compound	symmetry	system	functional	remark	result
BeThGe	P63/mmc	wavelength: 633, thickness: 10	r2SCAN+rVV10, for the best-conducting or the mean polarisation	-	lowest plasmon resonance energy (max-conductivity or avg. polarization) 15.70 eV
Ga2NiCa	Cmcm	-	r2SCAN, for the best-conducting or the mean polarisation	-	lowest plasmon resonance energy (max-conductivity or avg. polarization) 13.66 eV
Li2Ga3	P4/mbm	wavelength: 300, thickness: 10	PBEsol, for the best-conducting or the mean polarisation	above a zero of ε1 at 4.07 eV that is too damped to count	lowest plasmon resonance energy (max-conductivity or avg. polarization) 13.12 eV
AcCBr	C2/m	-	r2SCAN+rVV10, for the best-conducting or the mean polarisation	-	lowest plasmon resonance energy (max-conductivity or avg. polarization) 2.54 eV
In2RhBa	Cmcm	-	r2SCAN, for the best-conducting or the mean polarisation	-	lowest plasmon resonance energy (max-conductivity or avg. polarization) 10.73 eV
Mg2Na2KSb4	P4/nmm	-	r2SCAN, for the best-conducting or the mean polarisation	-	lowest plasmon resonance energy (max-conductivity or avg. polarization) 2.34 eV
Hg2BaLi5	R-3m	wavelength: 555, thickness: 10	r2SCAN, for the best-conducting or the mean polarisation	above a zero of ε1 at 4.76 eV that is too damped to count	lowest plasmon resonance energy (max-conductivity or avg. polarization) 7.25 eV
PtLuSi	P-6m2	wavelength: 633, thickness: 10	PBEsol, for the best-conducting or the mean polarisation	-	lowest plasmon resonance energy (max-conductivity or avg. polarization) 3.07 eV
Bi5F	I-4m2	-	r2SCAN+rVV10, for the best-conducting or the mean polarisation	-	lowest plasmon resonance energy (max-conductivity or avg. polarization) 5.24 eV
PbInNa2	Pmmm	-	r2SCAN+rVV10, for the best-conducting or the mean polarisation	-	lowest plasmon resonance energy (max-conductivity or avg. polarization) 3.30 eV
Al3PdNb2	P63/mmc	-	r2SCAN+rVV10, for the best-conducting or the mean polarisation	-	lowest plasmon resonance energy (max-conductivity or avg. polarization) 19.58 eV
NbTlTe2	R3m	-	r2SCAN, for the best-conducting or the mean polarisation	-	lowest plasmon resonance energy (max-conductivity or avg. polarization) 17.86 eV
YGeS	P4/nmm	-	r2SCAN+rVV10, for the best-conducting or the mean polarisation	-	lowest plasmon resonance energy (max-conductivity or avg. polarization) 17.53 eV
PdCl3	Immm	-	r2SCAN+rVV10, for the best-conducting or the mean polarisation	-	lowest plasmon resonance energy (max-conductivity or avg. polarization) 4.10 eV
B2 ScPt	Pm-3m	-	r2SCAN, for the best-conducting or the mean polarisation	-	lowest plasmon resonance energy (max-conductivity or avg. polarization) 2.63 eV
AgPtY2	Fm-3m	wavelength: 633, thickness: 10	PBEsol, for the best-conducting or the mean polarisation	-	lowest plasmon resonance energy (max-conductivity or avg. polarization) 11.06 eV
In4Sn	I4/m	-	r2SCAN+rVV10, for the best-conducting or the mean polarisation	-	lowest plasmon resonance energy (max-conductivity or avg. polarization) 11.65 eV
ZrInS2	R-3m	-	r2SCAN, for the best-conducting or the mean polarisation	-	lowest plasmon resonance energy (max-conductivity or avg. polarization) 1.83 eV
ThN6	P63/m	-	r2SCAN, for the best-conducting or the mean polarisation	above a zero of ε1 at 0.44 eV that is too damped to count	lowest plasmon resonance energy (max-conductivity or avg. polarization) 3.31 eV
Tl3Ca2Sr	P4/mmm	-	r2SCAN, for the best-conducting or the mean polarisation	-	lowest plasmon resonance energy (max-conductivity or avg. polarization) 10.44 eV
Zr19Al5N24	P3m1	-	r2SCAN, for the best-conducting or the mean polarisation	-	lowest plasmon resonance energy (max-conductivity or avg. polarization) 3.02 eV
HfTe4	P4/nmm	-	r2SCAN, for the best-conducting or the mean polarisation	-	lowest plasmon resonance energy (max-conductivity or avg. polarization) 17.94 eV
MoHfSi	P-62m	-	r2SCAN, for the best-conducting or the mean polarisation	-	lowest plasmon resonance energy (max-conductivity or avg. polarization) 20.74 eV
Pd4Ba2Sb2Se	P-3m1	-	r2SCAN, for the best-conducting or the mean polarisation	above a zero of ε1 at 2.46 eV that is too damped to count	lowest plasmon resonance energy (max-conductivity or avg. polarization) 11.09 eV
ScGa	Pm-3m	-	r2SCAN, for the best-conducting or the mean polarisation	above a zero of ε1 at 0.60 eV that is too damped to count	lowest plasmon resonance energy (max-conductivity or avg. polarization) 14.38 eV
Pd3Mg2LiSb3	Imm2	-	r2SCAN, for the best-conducting or the mean polarisation	-	lowest plasmon resonance energy (max-conductivity or avg. polarization) 2.45 eV
NbSr2O4	P4/mmm	wavelength: 633, thickness: 10	r2SCAN+rVV10, for the best-conducting or the mean polarisation	-	lowest plasmon resonance energy (max-conductivity or avg. polarization) 1.92 eV; photon energy at which the imaginary part of the interband dielectric function reaches 1 (highest-conductivity polarization or polarization average) 4.34 eV
K2Cu2PTe	Pmmn	-	r2SCAN+rVV10, for the best-conducting or the mean polarisation	-	lowest plasmon resonance energy (max-conductivity or avg. polarization) 1.82 eV
YNiBN	P4/nmm	-	r2SCAN, for the best-conducting or the mean polarisation	above a zero of ε1 at 1.75 eV that is too damped to count	lowest plasmon resonance energy (max-conductivity or avg. polarization) 15.94 eV
PtBiBa2O6	Fm-3m	-	r2SCAN, for the best-conducting or the mean polarisation	-	lowest plasmon resonance energy (max-conductivity or avg. polarization) 1.27 eV
Sn3AuSr	I4mm	-	r2SCAN, for the best-conducting or the mean polarisation	-	lowest plasmon resonance energy (max-conductivity or avg. polarization) 11.92 eV
YPd2In	P63/mmc	-	r2SCAN, for the best-conducting or the mean polarisation	above a zero of ε1 at 2.60 eV that is too damped to count	lowest plasmon resonance energy (max-conductivity or avg. polarization) 11.86 eV